{"compound": "La6Ag2Zn", "space_group": "P-3m1", "system": "(11-20) slab, t_film = 10.9 Å", "method": "HSE", "work function [eV]": 2.88}
{"compound": "Ba2SnTe3", "space_group": "P-3m1", "system": "(11-20) slab, t_film = 11.9 Å", "method": "DFT-LDA", "theoretical smallest direct gap [eV]": 0.934}